Computed values

crystal, symmetry, case, functional, remark, result, experiment
WGeSi (001), No. 12, 18.1 Å film, PET-OMAD-S (machine-learned potential), -, γ_surf 1.56 J m-2, -
NbW₃S₅Se₃, No. 8, "nanosheet, 1 layer", DFT (r2SCAN), doubtful, WF 5.61 eV, -
SiO₂, No. 140, "Sb replacing Si, 1 in 8", r2SCAN+D3(BJ), -, length of lattice vector a 5.663 Å; c-axis length 4.796 Å; average distance from the impurity site to the 4 nearest atoms 2.020 Å; relative change in mean atomic volume 3.822 %, -
SnBiSbTe4, -, "neutral Sn vacancy in a sheet, 28-atom cell, from the pure elements", DFT (PBEsol), doubtful: it includes the strain energy of another functional's geometry, formation enthalpy 1.65 eV, -
Pb2WO5, C2/m, -, DFT (PBE), -, formation energy per atom -1.75 eV/atom, -
scheelite-type ZrGeO₄ (001), -, 5.3 Å film, HSE06@PBE, -, calculated energy gap 5.58 eV, -
rocksalt LiCl, -, "Zn replacing Li, 1 in 27", DFT (PBE), doubtful: it includes the strain energy of another functional's geometry, substitution energy 3.79 eV, -
Se, P3121, -, PBE0@PBE, -, calculated widest DOS gap near the Fermi level E_F 1.647 eV; calculated highest occupied to lowest unoccupied eigenvalue gap 1.647 eV, band gap 1.85 eV (300 K)
α-quartz GeO₂ (0001), No. 152, 9.6 Å film, HSEsol, -, calculated E_g^dir 5.109 eV, "bulk GeO2 (hexagonal, quartz type, P3121): band gap 6.6 eV"
Mo₃Al₈, No. 12, "neutral missing Mo atom (11-fold site), 33-atom cell, Al-rich", r2SCAN+D3(BJ)-ATM, -, formation enthalpy 1.47 eV, -
Co₂Pd (110), No. 139, 5.6 Å film, DFT (PBE), -, γ_surf 1.92 J m-2, -
Ge₄Si₃C, No. 160, "P replacing Ge (site 2 of 4), 1 in 16", DFT (PBEsol), -, length of lattice vector a 3.772 Å; c-axis length 36.83 Å; average distance from the impurity site to the 4 nearest atoms 2.324 Å; relative change in mean atomic volume -0.822 %, -